Relaxed structures from a DFT study of these cases:
- an O vacancy with added N near the interface of HfO2/SiO2 on Si0.75Ge0.25(001) strained to Si
- an O vacancy near the interface of HfO2/SiO2 on Si0.75Ge0.25(001) strained to Si

They can include metastable forms and reference structures, such as a clean host or a free molecule. Learned potentials proposed many of the starting structures, and made any amorphous part.

A periodic cell (Ge22H4Hf33NO129Si100, charge -1), relaxed in HSE06:
289
Lattice="10.8885 0 0 0 10.8885 0 1.0626 -0.3853 38.1647" pbc="T T T"
O 2.844 2.755 0.09
O 8.315 8.13 0.138
Si 4.046 3.852 0.239
Si 9.477 9.264 0.214
Si 1.599 1.739 0.344
Si 2 7.062 0.302
Si 4.067 9.387 0.293
Si 7.205 6.982 0.415
Si 7.496 1.796 0.508
Si 9.132 3.559 0.507
Si 0.245 8.134 1.51
Si 8.512 0.043 1.644
Ge 2.828 0.051 1.56
Si 5.673 2.769 1.625
Si 3.067 5.503 1.641
Ge 5.585 8.178 1.642
Ge 8.301 5.386 1.746
Ge 0.065 2.748 1.774
Si 4.295 1.371 2.953
Ge 1.556 4.21 3.002
Si 9.811 6.786 2.969
Si 1.516 9.516 2.983
Ge 7.019 9.611 2.98
Si 6.911 4.087 3.145
Si 4.332 6.797 3.118
Si 9.763 1.284 3.182
Si 5.613 0.038 4.382
Ge 2.93 2.734 4.363
Si 8.344 2.708 4.43
Si 0.2 5.504 4.44
Si 2.911 8.194 4.374
Ge 8.404 8.155 4.353
Si 5.647 5.467 4.521
Si 0.255 10.837 4.478
Si 1.586 1.364 5.806
Si 6.974 1.366 5.758
Si 4.256 4.102 5.792
Si 9.732 4.091 5.78
Si 7.04 6.826 5.824
Si 1.565 6.85 5.759
Si 4.284 9.544 5.771
Si 9.74 9.515 5.782
Ge 8.354 0.001 7.14
Si 2.965 0.04 7.164
Si 0.208 2.729 7.158
Ge 5.611 2.715 7.151
Ge 2.904 5.48 7.166
Si 8.409 5.47 7.168
Ge 11.069 8.143 7.176
Si 5.657 8.19 7.162
Si 9.736 1.371 8.526
Si 1.538 4.099 8.547
Ge 6.999 4.122 8.541
Si 4.32 6.819 8.544
Ge 1.572 9.566 8.543
Si 4.289 1.364 8.589
Si 9.719 6.793 8.601
Si 7.005 9.529 8.56
Si 5.687 0.018 9.93
Si 11.033 -0.002 9.906
Ge 8.36 2.703 9.949
Si 2.945 2.791 9.898
Si 11.09 5.439 9.946
Si 5.633 5.471 9.944
Si 8.356 8.179 9.941
Ge 2.969 8.176 9.955
Si 1.547 1.393 11.126
Si 4.309 4.11 11.349
Si 9.695 4.119 11.294
Si 1.561 6.801 11.31
Si 6.982 6.831 11.29
Si 9.694 9.541 11.346
Si 4.383 9.551 11.3
Si 7 1.336 11.379
Ge 2.955 0.104 12.501
Ge 11.048 2.649 12.547
Si 5.671 2.729 12.742
Si 2.984 5.544 12.685
Ge 8.33 5.485 12.705
Si 11.091 8.163 12.664
Si 8.322 -0.033 12.783
Ge 5.691 8.185 12.773
Ge 1.567 4.08 13.86
Si 1.639 9.58 13.856
Si 4.292 1.331 14.059
Si 9.748 1.306 14.064
Si 6.95 4.124 14.15
Si 9.725 6.879 14.086
Si 4.248 6.88 14.194
Ge 7.069 9.503 14.366
Si 2.636 2.501 15.207
Si 10.901 5.214 15.193
Si 0.544 0.159 15.282
Si 8.682 2.986 15.283
Si 3.271 8.756 15.312
Si 5.059 10.403 15.359
Si 5.859 5.773 15.504
O 1.562 1.369 15.687
Si 8.242 7.8 15.692
O 9.817 4.087 15.755
N 7.076 6.723 16.017
H 0.781 5.792 16.316
O 8.132 2.241 16.638
O 3.027 3.276 16.578
O 11.238 10.25 16.711
H 5.262 -0.053 16.773
O 5.018 5.268 16.831
O 2.508 8.64 16.8
O 9.027 8.176 17.114
Si 1.323 9.351 17.661
Si 7.847 2.728 18.144
Si 2.566 3.373 18.113
O 6.435 3.507 18.146
O 1.048 3.971 18.238
O 10.061 5.94 18.167
Si 5.27 4.623 18.264
Si 9.84 7.535 18.346
O 11.292 8.25 18.412
O 9.203 3.502 18.633
O 2.647 1.899 18.745
O 3.789 4.194 18.816
Si 10.488 4.506 18.785
O 2.016 10.245 18.828
O 7.529 1.474 19.096
O 5.891 5.573 19.438
Si 2.058 0.736 19.662
O 9.059 7.762 19.792
O 11.429 1.209 20.031
O 6.654 10.079 20.126
Si 7.528 0.546 20.395
O 10.698 4.718 20.37
O 9.105 0.223 20.664
Si 6.348 5.18 20.936
O 2.911 0.58 21.025
Si 10.386 1.006 21.214
O 7.794 4.541 21.246
Si 9.192 7.978 21.384
Hf 5.985 8.78 21.419
O 5.256 4.154 21.596
O 6.34 6.645 21.659
O 7.036 1.226 21.772
O 3.228 5.762 21.834
O 10.323 8.947 21.836
Hf 9.69 4.451 21.962
O 10.029 2.397 22.051
O 4.146 8.23 22.068
O 9.309 6.562 22.233
O 7.825 8.531 22.182
O 2.823 3.154 22.333
Si 3.866 4.369 22.348
O 1.546 7.713 22.317
O 11.069 0.281 22.498
Si 3.002 7.189 22.537
O 5.43 10.234 22.723
Hf 3.107 1.039 22.922
O 11.253 4.795 23.306
Hf 0.695 9.241 23.304
O 2.597 9.962 23.449
Hf 7.554 6.612 23.463
Hf 6.563 0.845 23.656
O 4.868 1.921 23.721
O 1.574 1.825 23.895
O 3.825 4.594 24.007
O 6.449 4.992 23.991
Hf 10.425 1.547 24.099
O 8.833 4.855 24.106
O 8.392 1.976 24.154
O 3.331 7.201 24.21
O 5.867 7.587 24.217
Hf 1.826 3.833 24.331
Hf 4.444 9.181 24.269
O 11.444 7.829 24.829
Hf 10.404 6.031 24.871
O 8.701 7.427 24.931
O 10.628 10.618 24.895
O 6.206 10.151 25.044
O 3.698 0.332 25.241
Hf 7.485 3.599 25.172
Hf 5.025 5.907 25.151
O 10.986 3.061 25.421
O 1.354 5.484 25.609
O 6.556 1.672 25.672
Hf 4.519 2.181 25.855
O 2.699 3.008 26.053
O 5.571 4 26.103
Hf 2.142 7.312 26.166
O 3.695 8.769 26.177
O 6.679 6.264 26.497
O 3.736 6.017 26.67
O 8.599 9.759 26.672
O 9.769 5.993 26.755
Hf 6.818 -0.246 26.898
Hf 8.287 7.57 26.927
Hf 10.518 10.422 26.945
O 1.448 0.767 27.023
O 1.272 9.117 27.033
O 7.972 3.746 27.07
Hf 3.013 10.464 27.065
O 9.919 1.448 27.207
Hf 0.927 2.705 27.311
O 4.682 0.902 27.509
O 6.489 8.828 27.717
Hf 6.497 4.91 28.056
O 1.927 6.894 28.225
O 9.965 7.927 28.171
O 7.249 1.135 28.334
O 10.375 3.908 28.356
Hf 8.862 2.493 28.536
O 2.227 3.78 28.479
O 4.893 3.682 28.642
Hf 3.367 5.463 28.651
O 8.015 6.164 28.703
Hf 9.947 5.854 28.894
O 5.204 6.397 29.005
O 2.765 9.706 29.034
O 10.61 10.32 29.028
Hf 0.821 8.503 29.132
Hf 5.583 1.873 29.356
O 0.91 1.862 29.522
Hf 5.758 8.333 29.544
O 7.286 3.455 29.568
O 5.395 10.483 29.812
O 3.718 1.501 30.056
O 11.05 6.93 30.266
O 9.255 1.859 30.424
Hf 2.347 2.964 30.358
O 2.881 5.099 30.535
O 7.369 8.212 30.529
Hf 10.882 0.476 30.739
Hf 3.598 10.36 30.682
O 9.534 4.633 30.913
O 0.893 9.347 31.041
O 4.407 8.477 31.055
O 5.845 2.483 31.403
Hf 7.919 3.228 31.555
O 1.937 0.832 31.76
O 1.057 3.674 31.823
Si 10.575 4.48 32.127
Si 7.707 8.399 32.094
O 3.504 3.378 32.218
O 7.067 4.912 32.242
O 9.165 7.837 32.35
Hf 11.154 7.853 32.299
O 9.873 0.087 32.435
O 2.392 7.203 32.416
O 7.461 9.942 32.48
Hf 2.508 5.176 32.616
Si 4.822 2.588 32.671
O 7.808 1.695 32.79
O 11.235 5.799 32.769
O 6.504 7.58 32.91
O 3.207 9.829 32.859
O 4.242 1.108 33.033
Si 8.406 0.237 33.086
Si 2.735 0.462 33.149
O 4.729 5.943 33.1
Hf 4.05 7.942 33.119
O 9.77 3.571 33.236
Si 6.377 5.931 33.249
O 5.422 3.297 34.009
O 11.178 8.701 34.091
O 1.913 0.771 34.464
O 2.44 5.192 34.574
O 8.259 0.053 34.707
O 7.185 5.834 34.66
Si 9.98 3.416 34.897
O 3.416 7.598 34.972
O 11.507 2.868 35.234
O 8.792 2.481 35.42
O 9.623 4.891 35.433
O 9.26 7.445 35.401
O 3.482 2.515 35.486
Si 5.106 2.773 35.539
Si 10.753 8.121 35.527
Si 1.952 1.938 35.6
Si 8.483 6.045 35.627
Si 2.442 6.438 35.6
Si 7.802 1.223 35.721
O 6.192 1.548 35.657
O 11.823 6.965 35.872
O 5.439 3.759 36.791
O 10.812 9.187 36.778
O 1.866 1.24 37.053
O 2.844 5.867 37.067
O 7.864 5.978 37.121
O 8.112 0.766 37.225
H 10.677 3.599 37.346
H 5.78 9.577 37.25
O 4.013 7.911 37.978

A periodic cell (Ge22H4Hf33NO129Si100, net moment 1 μB), relaxed in HSE06:
289
Lattice="10.8885 0 0 0 10.8885 0 1.0626 -0.3853 38.1647" pbc="T T T"
O 2.837 2.754 0.107
Si 4.04 3.849 0.234
O 8.308 8.13 0.155
Si 9.472 9.261 0.21
Si 1.591 1.736 0.339
Si 1.994 7.058 0.295
Si 4.063 9.385 0.287
Si 7.2 6.977 0.411
Si 7.491 1.793 0.501
Si 9.127 3.557 0.503
Si 0.24 8.131 1.505
Ge 2.822 0.049 1.555
Si 8.508 0.042 1.639
Si 5.668 2.766 1.621
Si 3.062 5.501 1.637
Ge 5.578 8.174 1.638
Ge 8.294 5.381 1.744
Ge 0.057 2.743 1.772
Si 4.289 1.367 2.945
Ge 1.548 4.207 2.994
Si 9.806 6.782 2.962
Si 1.51 9.513 2.975
Ge 7.012 9.608 2.971
Si 6.904 4.083 3.141
Si 4.325 6.795 3.113
Si 9.756 1.282 3.179
Ge 8.396 8.152 4.344
Si 5.606 0.034 4.375
Ge 2.922 2.731 4.354
Si 8.337 2.705 4.426
Si 0.193 5.5 4.434
Si 2.903 8.191 4.369
Si 5.639 5.465 4.516
Si 0.249 10.833 4.471
Si 1.579 1.361 5.797
Si 6.967 1.36 5.75
Si 4.247 4.097 5.782
Si 9.726 4.088 5.773
Si 1.558 6.846 5.751
Si 7.034 6.823 5.816
Si 4.277 9.54 5.763
Si 9.732 9.511 5.771
Ge 8.347 -0.004 7.134
Ge 5.601 2.709 7.142
Si 2.959 0.037 7.156
Si 0.201 2.725 7.151
Ge 2.895 5.473 7.159
Si 8.401 5.466 7.16
Ge 11.06 8.139 7.167
Si 5.65 8.187 7.155
Si 9.73 1.366 8.516
Si 1.53 4.094 8.541
Ge 6.99 4.116 8.53
Si 4.313 6.812 8.532
Ge 1.563 9.564 8.53
Si 4.28 1.36 8.581
Si 9.711 6.789 8.59
Si 6.998 9.525 8.553
Si 5.68 0.015 9.925
Si 11.028 -0.002 9.902
Ge 8.349 2.695 9.944
Si 2.935 2.785 9.895
Si 11.081 5.437 9.939
Si 5.623 5.462 9.938
Ge 2.958 8.169 9.943
Si 8.351 8.175 9.934
Si 1.54 1.388 11.125
Si 4.297 4.103 11.343
Si 9.689 4.111 11.281
Si 1.552 6.798 11.299
Si 6.974 6.823 11.274
Si 4.367 9.548 11.281
Si 9.688 9.539 11.334
Si 6.989 1.333 11.377
Ge 2.948 0.097 12.512
Ge 11.039 2.645 12.555
Si 5.654 2.724 12.745
Si 2.964 5.533 12.68
Ge 8.314 5.475 12.71
Si 11.089 8.168 12.655
Si 8.326 -0.033 12.776
Ge 5.678 8.17 12.762
Ge 1.555 4.074 13.865
Si 1.632 9.573 13.862
Si 4.285 1.325 14.065
Si 9.745 1.299 14.065
Si 6.952 4.105 14.146
Si 9.734 6.86 14.056
Si 4.22 6.886 14.172
Ge 7.044 9.498 14.328
Si 2.625 2.497 15.226
Si 10.896 5.211 15.215
Si 0.535 0.151 15.299
Si 8.676 2.969 15.307
Si 3.256 8.751 15.331
Si 5.06 10.4 15.375
Si 5.825 5.758 15.498
O 1.548 1.366 15.692
O 9.797 4.092 15.748
Si 8.268 7.805 15.686
N 7.069 6.734 15.875
H 0.768 5.801 16.333
O 8.142 2.212 16.65
O 3.022 3.279 16.583
O 11.224 10.235 16.714
H 5.292 -0.062 16.784
O 2.497 8.639 16.809
O 5.016 5.321 16.852
O 9.008 8.14 17.121
Si 1.311 9.348 17.683
Si 2.561 3.366 18.128
O 6.438 3.527 18.075
Si 7.837 2.723 18.154
O 1.043 3.967 18.236
O 10.052 5.924 18.166
Si 5.271 4.628 18.274
Si 9.831 7.515 18.369
O 11.279 8.237 18.408
O 9.199 3.491 18.626
O 2.645 1.888 18.742
O 3.791 4.189 18.811
Si 10.484 4.494 18.806
O 2.003 10.248 18.833
O 7.474 1.492 19.112
O 5.905 5.561 19.441
Si 2.056 0.736 19.683
O 9.04 7.752 19.793
O 11.43 1.216 20.042
O 6.645 10.076 20.128
Si 7.515 0.544 20.405
O 10.695 4.712 20.38
O 9.102 0.238 20.623
O 2.915 0.575 21.033
Si 6.354 5.182 20.952
Si 10.373 1.009 21.217
O 7.797 4.532 21.239
Si 9.186 7.979 21.391
Hf 5.979 8.789 21.444
O 5.255 4.158 21.597
O 6.35 6.652 21.657
O 7.044 1.212 21.789
O 3.226 5.759 21.834
O 10.334 8.942 21.803
Hf 9.685 4.449 21.985
O 10.018 2.399 22.051
O 4.138 8.226 22.051
O 9.299 6.563 22.232
O 7.829 8.545 22.191
O 2.829 3.147 22.336
O 1.541 7.707 22.316
Si 3.865 4.368 22.355
O 11.035 0.273 22.501
Si 2.999 7.188 22.536
O 5.407 10.248 22.734
Hf 3.116 1.035 22.941
O 11.253 4.795 23.309
Hf 0.686 9.234 23.302
O 2.584 9.957 23.449
Hf 7.554 6.624 23.479
Hf 6.561 0.844 23.678
O 4.873 1.931 23.734
O 1.567 1.818 23.887
O 3.821 4.598 24.011
O 6.449 5 23.989
Hf 10.419 1.54 24.109
O 8.832 4.856 24.104
O 8.388 1.979 24.159
O 3.33 7.206 24.208
O 5.862 7.597 24.21
Hf 1.824 3.828 24.336
Hf 4.432 9.185 24.283
O 11.441 7.824 24.827
Hf 10.404 6.027 24.884
O 8.704 7.429 24.939
O 10.624 10.61 24.898
O 6.203 10.15 25.052
O 3.695 0.33 25.232
Hf 7.48 3.601 25.176
Hf 5.023 5.911 25.152
O 10.985 3.059 25.421
O 1.355 5.48 25.613
O 6.557 1.671 25.685
Hf 4.519 2.182 25.867
O 2.696 3.002 26.053
O 5.567 4.001 26.097
Hf 2.138 7.31 26.17
O 3.691 8.768 26.184
O 6.679 6.261 26.493
O 3.734 6.018 26.67
O 8.594 9.757 26.679
O 9.767 5.988 26.762
Hf 6.812 -0.253 26.911
Hf 8.284 7.57 26.938
Hf 10.512 10.419 26.95
O 1.442 0.765 27.021
O 1.266 9.114 27.034
O 7.968 3.744 27.072
Hf 3.005 10.463 27.07
O 9.915 1.447 27.206
Hf 0.921 2.703 27.317
O 4.677 0.892 27.509
O 6.489 8.816 27.721
Hf 6.494 4.909 28.058
O 1.923 6.89 28.227
O 9.96 7.923 28.178
O 7.245 1.13 28.341
O 10.37 3.904 28.361
Hf 8.857 2.489 28.539
O 2.225 3.775 28.48
O 4.892 3.672 28.633
Hf 3.362 5.459 28.652
O 8.01 6.163 28.706
Hf 9.942 5.849 28.901
O 5.2 6.389 29.007
O 2.758 9.705 29.034
O 10.606 10.317 29.031
Hf 0.816 8.5 29.135
Hf 5.58 1.871 29.36
O 0.906 1.858 29.523
Hf 5.755 8.325 29.549
O 7.282 3.453 29.57
O 5.389 10.474 29.81
O 3.716 1.496 30.059
O 11.047 6.927 30.272
O 9.251 1.858 30.428
Hf 2.343 2.959 30.361
O 2.879 5.095 30.536
O 7.366 8.206 30.534
Hf 10.878 0.473 30.741
Hf 3.594 10.354 30.682
O 9.529 4.632 30.916
O 0.89 9.345 31.043
O 4.401 8.471 31.057
O 5.842 2.48 31.405
Hf 7.915 3.225 31.557
O 1.934 0.831 31.763
O 1.052 3.672 31.824
Si 10.571 4.479 32.128
Si 7.702 8.397 32.099
O 3.499 3.375 32.221
O 7.063 4.908 32.246
Hf 11.149 7.85 32.298
O 9.868 0.084 32.438
O 2.387 7.2 32.42
O 9.161 7.835 32.359
O 7.455 9.94 32.483
Hf 2.504 5.173 32.615
Si 4.817 2.585 32.672
O 7.804 1.694 32.797
O 11.23 5.796 32.773
O 6.498 7.577 32.915
O 3.204 9.826 32.861
O 4.238 1.107 33.042
Si 8.401 0.234 33.086
O 4.724 5.94 33.103
Hf 4.047 7.939 33.119
Si 2.732 0.459 33.15
O 9.766 3.568 33.238
Si 6.371 5.928 33.251
O 5.417 3.295 34.012
O 11.178 8.696 34.095
O 1.91 0.768 34.467
O 2.432 5.186 34.577
O 8.256 0.049 34.709
O 7.18 5.831 34.664
Si 9.976 3.413 34.895
O 3.412 7.595 34.977
O 11.501 2.865 35.241
O 8.79 2.478 35.429
O 9.62 4.887 35.439
O 9.257 7.442 35.411
O 3.477 2.512 35.498
Si 5.101 2.77 35.537
Si 10.751 8.116 35.527
Si 1.946 1.936 35.598
Si 8.479 6.04 35.624
Si 2.437 6.434 35.597
Si 7.798 1.22 35.718
O 6.188 1.547 35.664
O 11.822 6.964 35.887
O 5.433 3.756 36.795
O 10.804 9.184 36.781
O 1.858 1.239 37.055
O 2.842 5.86 37.067
O 7.86 5.973 37.123
O 8.105 0.76 37.226
H 5.779 9.575 37.248
H 10.683 3.606 37.349
O 4.006 7.911 37.983
